Q: What does LDA give for a neutral Ta vacancy (site 2 of 2) in Ta2WReS8 in Pmm2 (24-atom cell)?
A: The density of electronic states g(E) within roughly 0.4 eV on either side of the Fermi level is 0.539 states/eV per atom.

Task: estimate the RPBE result for a thin (110)-oriented layer of CoSi₂ (~11 Å thick).
Answer: electron work function 4.78 eV